Crystal	Case	Theory	Mo 5s share of the orbital emptied by vertical ionization [%]	Mo 4d share of the orbital emptied by vertical ionization [%]	Cl 3p share of the orbital emptied by vertical ionization [%]	Root-mean-square radius of the orbital emptied by vertical ionization [Å]
gaseous MoCl	name: molybdenum monochloride	ωB97M-V//ωB97X-D3(BJ)	47	45	5	1.6